First-principles data

| Compound | Space group | Method | Reflectivity for light of wavelength 450 nm [%] | Reflectivity for light of wavelength 550 nm [%] | Reflectivity for light of wavelength 633 nm [%] | Reflectivity for light of wavelength 650 nm [%] |
|---|---|---|---|---|---|---|
| Mg$_6$YLa | R$\bar{3}$m | DFT-r2SCAN | 66 | 63 | 56 | 55 |
| CdCu$_2$GeTe$_2$Se$_2$ | Fmm2 | r²SCAN+rVV10 | 33 | 28 | 26 | 27 |
| La3Sb2Se | Immm | r²SCAN+rVV10 | 34 | 33 | 32 | 32 |
| Fe3Ga2 | R-3m | DFT-r2SCAN | 54 | 59 | 60 | 60 |
| Ga$_2$Sc$_6$CN | Fm$\bar{3}$m | DFT-r2SCAN | 55 | 45 | 51 | 50 |
| Ni$_9$HfSi$_2$ | P4/mmm | DFT-r2SCAN | 54 | 60 | 66 | 66 |
| NiAs-type MnSb | - | DFT-r2SCAN | 47 | 52 | 56 | 57 |
| BiBa$_3$Te$_2$O$_9$ | P$\bar{3}$m1 | DFT-r2SCAN | 20 | 15 | 14 | 15 |
| InPd$_2$Sc$_3$ | P4/mmm | DFT-r2SCAN | 31 | 46 | 52 | 52 |
| MoTi$_2$Si | P4/mmm | DFT-r2SCAN | 56 | 56 | 57 | 56 |
| Pd$_9$Ti$_2$Ca | P4/mmm | DFT-r2SCAN | 58 | 61 | 66 | 66 |
| PtPd$_2$B | Imm2 | DFT-r2SCAN | 52 | 58 | 63 | 63 |
| Sc2Pd2In | P4/mbm | DFT-r2SCAN | 50 | 52 | 57 | 59 |
| Pd$_2$RhMg$_8$ | Immm | DFT-r2SCAN | 58 | 57 | 67 | 69 |
| ZnRu$_2$Hf | P4/mmm | DFT-r2SCAN | 48 | 43 | 45 | 46 |
| BiTl$_8$ | I4/mmm | DFT-r2SCAN | 72 | 72 | 73 | 73 |